Calculated properties

When Ho3 N4 Y1 (Pm-3m) is calculated with HSE06 (remark: 4f levels left out), the computed band gap is 0.9 eV.
We ran r2SCAN on F7 Ir1 Li3 (Cm) and found that its computed band gap is 0.5 eV.
When Ce4ReBr5 (C2/m) is calculated with HSE06, the computed band gap is 0.0 eV.
When Fe5 Ni1 O8 (C2/m) is calculated with HSE06, the computed band gap is 0.8 eV.